Calculated properties

crystal & case & functional & remark & result \\
\hline
Si(100)-(2×1), with one H on each dimer atom & etch step (*Si)2(*SiH)SiH + H2O(g) + H2O(g) → (*Si)(*SiH)SiH(OH) + *SiH + H2O(g) (H2O breaking the Si-Si back bond, with a second H2O as the proton's relay), 1.18 nm² cell & transition-state theory on r2SCAN+rVV10 & this method missed its lab check on barriers & log10 of the rate constant of crossing the barrier in s⁻¹ (from the adsorbed state, 25 °C) -14.7; log10 of the rate constant of crossing the barrier in s⁻¹ (from the adsorbed state, 250 °C) -4.1; log10 of the rate constant of crossing the barrier in s⁻¹ (from the adsorbed state, 600 °C) 1.5 \\
OH-terminated SiO$_2$(101) (α-cristobalite, single silanols, 4.9 OH nm⁻²) & etch step (*CH2)(*O)2SiF + HF(g) + H2O(g) → (*CH2)(*O)SiF2 + *OH + H2O(g) (HF breaking the Si-O back bond, with H2O as the proton's relay; CH2 in place of one of the site's O neighbours), cell area 1.63 nm² & transition-state theory on RPBE//r2SCAN+rVV10 & r2SCAN+rVV10 missed its lab check on barriers; the products lie above the transition state & log10 of the rate constant of crossing the barrier in s⁻¹ (from the adsorbed state, 25 °C) -20.7; log10 of the rate constant of crossing the barrier in s⁻¹ (from the adsorbed state, 250 °C) -7.2; log10 of the rate constant of crossing the barrier in s⁻¹ (from the adsorbed state, 600 °C) -0.1 \\
Si$_{0.5}$Ge$_{0.5}$(001)-(2×1) with H background coverage around the reaction site & reaction Ge2H6(g) → GeH3* + GeH3* (dissociative adsorption) at the two atoms of one dimer (bare Si and bare Si), 2.46 nm² supercell & transition-state theory on r2SCAN+rVV10 & this method missed its lab check on barriers; a lower path may exist; one random arrangement of the alloy & log10 of the rate constant of crossing the barrier in s⁻¹ (from the adsorbed state, 800 °C) 9.3; log10 of the rate constant of crossing the barrier in s⁻¹ (from the adsorbed state, 1000 °C) 9.8 \\